- wurtzite-derived Zn3MoN4, (001) plane strained biaxially by -1%: PBEsol E_strain 2.117 meV/atom, average in-plane stress (σxx + σyy)/2 (tensile > 0) -2.860 GPa
- B4 magnesium selenide, uniaxial strain ∥ [1-100]: +2.25%: PET-OMat-S+D3(BJ) (machine-learned potential) E_strain 1.617 meV/atom, applied uniaxial stress (σ > 0 for tension) 0.925 GPa
- calcium metavanadate (C2/m), uniaxial strain ∥ [001]: -1%: rev-vdW-DF2 E_strain 0.282 meV/atom, applied uniaxial stress (σ > 0 for tension) -0.716 GPa
- In3GaP3As (Cm), (001) plane strained biaxially by +2.4%: r2SCAN E_strain 10.23 meV/atom, average in-plane stress (σxx + σyy)/2 (tensile > 0) 2.677 GPa
- GaAl2B2Sb5 (R3m), -1.5% uniaxial strain along [0001]: r2SCAN E_strain 2.428 meV/atom, applied uniaxial stress (σ > 0 for tension) -2.106 GPa
- Ag2CdGeSeTe3 (Cm), uniaxial strain ∥ [100]: +2%: vdW-DF-C09 E_strain 1.213 meV/atom, applied uniaxial stress (σ > 0 for tension) 0.620 GPa
- InAlTe3 (P21/m), [010], [001] shear strain component = +2.4%: r²SCAN+D3(BJ) E_strain 0.388 meV/atom, shear component of the stress tensor 0.148 GPa
- PbCdSe2 (R-3m), uniaxial strain ∥ [0001]: +1%: r2SCAN E_strain 0.426 meV/atom, applied uniaxial stress (σ > 0 for tension) 0.581 GPa
- Y6MoO12 (R-3), [11-20], [1-100] shear strain component = +3%: PBEsol E_strain 2.195 meV/atom, shear component of the stress tensor 1.774 GPa
- moganite (SiO2) (C2/c), +1% biaxial strain in the (010) plane: PBEsol E_strain 0.590 meV/atom, average in-plane stress (σxx + σyy)/2 (tensile > 0) 0.710 GPa
- Sr2AlNbO6 (Fm-3m), +2% biaxial strain in the (111) plane: PET-OMAD-S (machine-learned potential) E_strain 10.20 meV/atom, average in-plane stress (σxx + σyy)/2 (tensile > 0) 6.812 GPa
- AgInTe2O8 (C2/m), (001) plane strained biaxially by +3%: r²SCAN+SOC (remark: doubtful: it relaxed to a cell whose proportions differ from the given one's by over 8%) E_strain 6.195 meV/atom, average in-plane stress (σxx + σyy)/2 (tensile > 0) 2.103 GPa
- InAl2N3 (I-4m2), uniaxial ε_[110] = +3%, ε⊥ = 0: PET-MAD-S 1.6 (machine-learned potential) E_strain 8.659 meV/atom, applied uniaxial stress (σ > 0 for tension) 7.697 GPa
- GaAlB2N4 (R3m), (0001) plane strained biaxially by +2%: BLYP E_strain 10.25 meV/atom, average in-plane stress (σxx + σyy)/2 (tensile > 0) 9.153 GPa
- HfSnO4 (Cmmm), -2.25% biaxial strain in the (100) plane, other dimensions held: PBEsol E_strain 24.22 meV/atom, average in-plane stress (σxx + σyy)/2 (tensile > 0) -14.48 GPa
- RbCaH2F (P4/mmm), uniaxial strain ∥ [100]: +0.8%: N12 E_strain 0.061 meV/atom, applied uniaxial stress (σ > 0 for tension) 0.400 GPa